DFT results

At the DFT-r2SCAN level, an O atom (bonded to 1 In, 1 Ga and 1 Zn; 3.40 Å from the defect) at interstitial H (charge +1; as a hydroxyl; nearest metals Zn at 2.5 Å, In at 2.6 Å, Zn at 2.6 Å, Ga at 2.7 Å and Zn at 2.9 Å) in amorphous InGaZnO4 of low density (5.53 g/cm³) (remark: not checked against measurements; a learned potential made the glass; the structure isn't a minimum in HSE06; includes a lasting rearrangement of the glass; without the cell's charged background, about 0.2 eV higher per unit of positive charge; with the core hole its sign may differ) shows an initial-state O 1s binding-energy shift (relative to its element's mean in the defect-free film) of -0.17 eV and an initial-state O 1s binding-energy shift (relative to the same atom without the defect) of 0.17 eV.